Computed values

Compound, Space group, Theory, Energy of mixing from K2ScInO4 and Cs2ScInO4 in the P2/m structure [meV/atom]
monoclinic Cs3KSc2In2O8, C2/m, DFT (r2SCAN), 15.72